reaction Mo(C6H6)2* + O* → Mo(C6H6)* + cyclo[CH(O)CHCHCHCHCH]* on Mo(321) / RPBE//rev-vdW-DF2 (remark: this method puts whole depositions too far uphill) / reaction energy with each species adsorbed separately 0.33 eV
the reaction Ru(cyclo[C(CH2CH2)CHCHCHCHCH])* → Ru* + cyclo[C(CH2CH2)CHCHCHCHCH]* on Ru(10-15) / optB88-vdW//rev-vdW-DF2 (remark: this method puts whole depositions too far uphill) / reaction energy with each species adsorbed separately 0.24 eV